Calculations on a neutral vacancy on the niobium sublattice in NbCs2Br2I4 in I4/mmm (supercell of 36 atoms) with LDA yield a density of states within about 0.4 eV of the Fermi energy of 0.641 states/eV per atom.
With PBEsol, we obtain for Mo6Ti3Hf5 in Pm a density of states within about 0.4 eV of the Fermi energy of 1.322 states/eV per atom and an energy relative to the composition-weighted average of Ti4Mo3 and Hf4Mo3 in their R-3m forms of 11.00 meV/atom.
With HISS, we obtain for a neutral vacancy on the platinum sublattice (site 3 of 3) in Sn3AuPt4La2 in P-4m2 (supercell of 30 atoms) a density of states within about 0.4 eV of the Fermi energy of 0.490 states/eV per atom.
With MS-B86bl, we obtain for a neutral native phosphorus interstitial in Y6As2PTe3 in P-1 (supercell of 36 atoms) a density of states within about 0.4 eV of the Fermi energy of 0.313 states/eV per atom.
With r²SCAN-L, we obtain for a neutral carbon-on-nitrogen antisite in Ta2CN in Cmc21 (supercell of 32 atoms) a density of states within about 0.4 eV of the Fermi energy of 0.559 states/eV per atom.
Calculations on phosphorus substituting for selenium in BiY8Te4Se3 in R-3m (1 out of 6) with r²SCAN yield a density of states within about 0.4 eV of the Fermi energy of 0.428 states/eV per atom.
With HSE12s, we obtain for neutral hydrogen at an interstitial site in ZnTi3N in P63/mmc (supercell of 30 atoms) a density of states within about 0.4 eV of the Fermi energy of 0.271 states/eV per atom.
With optB88-vdW, we obtain for AlMoTa2N2 in P21/m a density of states within about 0.4 eV of the Fermi energy of 0.383 states/eV per atom.
With HSEsol, we obtain for a neutral Al vacancy (site 2 of 2) in TiAl2 in P63/mmc (36-atom cell) a density of states within about 0.4 eV of the Fermi energy of 0.448 states/eV per atom.
Calculations on neutral hydrogen at an interstitial site in ZnNi6Mn in P-6m2 (supercell of 24 atoms) with r²SCAN yield a density of states within about 0.4 eV of the Fermi energy of 0.703 states/eV per atom, a spin polarisation in the vicinity of the Fermi level of -47.94 %, a total magnetization of the cell of 20.74 μB and a highest spin moment of any atom of 3.645 μB.
Calculations on Co12W2NbTa in P3m1 with LDA yield a density of states within about 0.4 eV of the Fermi energy of 0.951 states/eV per atom.
With LDA, we obtain for iron substituting for chromium in CrV3 in P4/mmm (1 out of 8) a density of states within about 0.4 eV of the Fermi energy of 1.310 states/eV per atom.